Simulation summary

[HSE06 ΔSCF on r2SCAN+rVV10 geometries] hydroxylated monoclinic ZrO2 (-111) facet with 4.5 μ-OH groups per nm², surface Zr atom (bonded to 6 O, and to N of the adsorbate; 1.1 Å below the adsorbate-free surface's top heavy atom) beside the adsorbed product of the step O-H* + Ta(NtBu)(NEt2)3 → O-Ta(NtBu)(NEt2)2* + HNEt2, surface concentration Γ = 0.75 nm⁻² (remark: its lab check passed, but had no case like this; its calibration, in a metal, may not carry over; the product may have lower forms; less sure for a transition metal in a compound): E_B(Zr 3d5/2) (adsorbate-free surface E_vac = 0, calibrated to one experimental line) = 186.14 eV